First-principles data

r²SCAN+rVV10 predicts that the reaction Al(Me2amd)* + F* + H(Me2amd)(g) → Al(Me2amd)2* + HF(g) (Me2amd = N,N'-dimethylacetamidinate) at a top Al atom (originally bonded to 3 F and 3 O) on fluorinated α-Al2O3(0001), with 10.2 F per nm² (in a rebuilt form of the surface, 1.37 nm² cell) (remark: not checked against measurements; the starting site has a lower form; the surface has many rebuilt forms, and lower ones may exist) has a ligand-uptake reaction energy of -0.29 eV.
r2SCAN meta-GGA gives Zr_{Sc} in scandium trialuminide in Pm-3m (remark: not checked against measurements) a defect formation energy relative to the lowest-energy Zr site at the Al-rich limit where a native defect becomes spontaneous of 0.00 eV, a defect formation energy relative to the lowest-energy Zr site at the Sc-rich limit where a native defect becomes spontaneous of 0.00 eV and a defect formation energy relative to the lowest-energy Zr site, with chemical potentials halfway between their extremes of 0.00 eV.
r2SCAN meta-GGA gives B-doped Σ3 (111)[1-10] symmetric tilt grain boundary of fcc Cu (lowest-energy site, one solute atom per 0.66 nm²) a smallest B-Cu spacing around the B solute of 1.94 Å, a Bader partial charge of the B impurity atom of -0.25 e and a V_Voronoi of the B solute of 7.3 Å^3.
HSE06 on r²SCAN geometries gives InAs (F-43m) with Si on 3.12% of the As sites (5.6×10²⁰ cm⁻³) (periodic array of neutral dopants, at the undoped r2SCAN+rVV10 lattice, no spin-orbit coupling) (remark: not checked against measurements) a change in VBM energy due to doping, with the host atom cores as reference of 0.111 eV, a spectral weight retained by the valence band edge of 96 %, a Si character at the top of the valence band of 3.9 %, a doping-induced conduction band edge shift (aligned at the host cores) of 0.098 eV, a spectral weight PKm(k) of the conduction band edge state of 98 % and a Si share of the CB edge of 1.2 %.
RPBE//rev-vdW-DF2 gives SiH* → H* + Si* on SiCl-precovered Rh(111) (7.0 SiCl/nm²) (supercell area of 1.01 nm²) (remark: not checked against measurements) a reaction energy relative to isolated adsorbed species, without coadsorbate interactions of 0.21 eV.
transition-state theory with Eckart tunneling on PBE0-D3(BJ)//ωB97X-D3(BJ) predicts that the insertion reaction SiH2Cl2 + SiH2 → SiH2ClSiH2Cl in the gas phase (remark: the same calculation in ωB97M-V missed its lab check on rates; overstated, as the saddle lies below the reactants; may be far slower at low pressure) has a log₁₀[k∞(100 °C)/(cm³ molec⁻¹ s⁻¹)] of -9.3, a log₁₀[k∞(200 °C)/(cm³ molec⁻¹ s⁻¹)] of -9.3, a log₁₀[k∞(300 °C)/(cm³ molec⁻¹ s⁻¹)] of -9.5 and a log₁₀[k∞(400 °C)/(cm³ molec⁻¹ s⁻¹)] of -9.8.
HSE06 on r²SCAN geometries gives an O atom (bonded to 3 In and 1 Zn; 3.82 Å from the defect) at interstitial H (charge +1; as a hydroxyl; nearest metals Ga at 2.4 Å, Zn at 2.5 Å, Zn at 2.6 Å, In at 2.9 Å and Zn at 2.9 Å) in a-InGaZnO4 (cooling rate 270 K/ps) (remark: such values missed their lab check; a learned potential made the glass; includes a lasting rearrangement of the glass) a ¹⁷O NMR quadrupolar coupling parameter C_Q of 1.80 MHz.
r²SCAN-D4//ωB97X-D3(BJ) gives the gas-phase reaction Si(CH3)3(OCH3) + Si(NH2)4 → Si(CH3)3(NHSi(NH2)3) + CH3OH (second reactant: a molecular model of an amino group; surface modeled: silicon nitride) (remark: not checked against measurements) an activation enthalpy ΔH‡ at 298 K for the singlet pathway from isolated reactants of 126.0 kJ mol⁻¹.
r2SCAN meta-GGA predicts that the N atom at the Cu/Ta2N coincidence interface with Cu(111) parallel to Ta-terminated trigonal Ta2N(0001) (1 solute per 0.72 nm², 13:9 surface unit cell match, twist angle 13.9°, Ta2N strain -1.2% and -1.2%) (remark: not checked against measurements; an idealized interface, with no sites tried inside the Ta2N; the conductor would break within itself first) has an EFS^seg, bulk Cu interstitial site to Ta2N fracture surface (negative if bound) of -4.45 eV.
r²SCAN-D4//ωB97X-D3(BJ) predicts that the gas-phase dissociative ionization e⁻ + RhCp2 → RhCp⁺ + Cp + 2 e⁻ (remark: not checked against measurements) has a 0 K thermochemical threshold energy of 10.33 eV.
r²SCAN on r²SCAN+rVV10 geometries predicts that a surface Ge atom (bonded to H and 2 Ge, and to Si of the adsorbate; 0.1 Å above the adsorbate-free surface's top heavy atom) beside reacted SiH2 (inserted into a surface Ge-Si bond) on Si0.5Ge0.5(100)-(2×1), with one H on each dimer atom (coverage 0.82 per nm²) (remark: one random arrangement of the alloy; other products may be lower) has a net Bader charge of the germanium atom in the ground state of 0.15 e and a Bader charge on Ge in the core-hole state, including the charge of the hole of -0.25 e.
r2SCAN meta-GGA gives a single NbOBr2 sheet adopting the NbOI2 crystal structure (strain: +4% biaxial, structure: nonpolar, lattice: as in the polar phase) (remark: not checked against measurements) an energy difference ΔE (this structure minus the polar one) of 398.96 meV per 8-atom cell.